DFT-HSE06 predicts that NiCr₄InSe₈ (F-43m, #216) (ε = +2.25% along [001], all other strain components zero) has a maximum site-projected spin moment of 3.195 μB. DFT-PBEsol predicts that CaC₄O₄ (I4₁/amd, #141) (uniaxial [100] strain of +1.6%) has an atomic volume of 14 A^3/atom. r2SCAN+D4 gives C₁₈H₁₀O₂ (P2₁/c, #14) a calculated band-gap energy of 2.9 eV. rVV10 predicts that C8H14O4 (P1) (remark: doubtful: the cell may not be fully relaxed) has a harmonic mean of the directional hole effective masses of 4.927 m₀. MACE-MPA-0 (machine-learned potential) gives Co₄V₃TaGe₄ (Pm, #6) (remark: without LO-TO splitting) a highest optical phonon frequency at Γ of 304 cm-1. DFT-PBEsol predicts that SrRhAg2F8 (I-4m2) (at 2 GPa) has an atomic volume of 13 A^3/atom. DFT-PBEsol predicts that Ag₄Au₅Pd (Cmmm, #65) (remark: without LO-TO splitting) has a highest optical phonon frequency at Γ of 179 cm-1. vdW-DF3-opt2 gives Zr6PdSe2 (P-62m) an atomic volume of 20 A^3/atom.